Simulation summary

Formula  Space group  Case  Method  Result
tetragonal SrAc2S2H4  I4/mmm, No. 139  -  r²SCAN+SOC  calculated minimum direct band gap 2.376 eV
hexagonal chromium zinc carbide Cr2ZnC  P63/mmc, No. 194  neutral missing Zn atom, 32 atoms per supercell  r²SCAN  DOS near EF (about ±0.4 eV) 0.758 states/eV per atom; near-EF spin polarization 25.55 %
intermetallic Ag4Cu  -  (001) slab, parent-cubic {111} orientation, thickness of about 9 Å, with replacement of the outermost silver by lithium  HSE06  calculated VBM–CBM gap 0.00 eV
tetragonal cesium calcium fluoride Cs4CaF5  I4/m, No. 87  -  HSE06  DOS near EF (about ±0.2 eV) 0.121 states/eV per atom
2H-WS2  P63/mmc, No. 194  Ru at the W position, 1 of 8 replaced  r²SCAN+D3(BJ)  ΔE_sub 3.06 eV
tetragonal manganese gallium germanide MnGaGe  P4/nmm, No. 129  Re at the Ga position, 1 of 8 replaced  GGA-PBEsol  ΔE_sub 0.91 eV
YZrGe  P4/nmm  -  GGA-PBEsol  compression modulus 89 GPa
ZrTi2Fe2Cu  I4mm  -  AM05  DOS near EF (about ±0.4 eV) 0.820 states/eV per atom